First-principles data

Q: What does HSE06 with spin-orbit coupling give for orthorhombic Cu₃NbSe₂S₂ (Cmm2)?
A: The HSE06 Rashba fraction of the VBM spin texture is 74 %.

Task: estimate the HSE06 with spin-orbit coupling result for monoclinic Zn₃SbBr₃ (Pm).
Answer: HSE06 Rashba fraction of the VBM spin texture 53 %